First-principles data

methylated amorphous SiO₂ with 2.8 × 10¹⁴ Si-CH₃/cm² and 1.4 × 10¹⁴ OH/cm² (SiOCH model), reaction O-H* + AlEt3 → O-AlEt2* + C2H6 (AlEt3 = triethylaluminium), 1.45 nm² of surface per supercell
functional: r2SCAN+rVV10
remark: one patch of a glass that a learned potential made; the slab may have a lower form
Bader charge of the reacting O atom at the transition state: -1.56 e
Bader charge of the reacting H atom at the transition state: 0.54 e
Bader charge of the reacting Al atom at the transition state: 2.40 e
Bader charge of the reacting C atom at the transition state: -0.65 e